First-principles data

transition-state theory on optB88-vdW//r2SCAN+rVV10 run on amorphous SiO2 with 4.1 OH per nm², reaction O-H* + MoO2Cl2 → O-MoO2Cl* + HCl at a full inhibitor layer of trimethoxy(phenyl)silane (bound by SiPh(OMe)3 + H* → SiC8H11O2* + CH4O; 2.1 per nm²), 1.45 nm² cell, gas at 10 Pa (remark: not checked against measurements; one patch of a glass that a learned potential made; the slab has a lower form; with estimated vibrations) finished: Arrhenius activation energy for reaction from the adsorbed state (400 °C) = 0.47 eV, lg(k/s⁻¹) for the reaction starting from the adsorbed state, 400 °C = 9.7, log k_b (base 10, backward reaction, s⁻¹) at 400 °C = 10.7, log10 of the reactive sticking probability at 400 °C = -3.4